Computed values

reduced-density amorphous InGaZnO4 (ρ = 5.53 g cm⁻³), O atom (bonded to 2 Ga and 1 Zn at 1.83 to 2.02 Å), defect-free, quenched sample 8 by r²SCAN (remark: such values missed their lab check; a learned potential made the glass) -> quadrupole coupling C_Q of ¹⁷O 4.67 MHz, field-gradient asymmetry η 0.59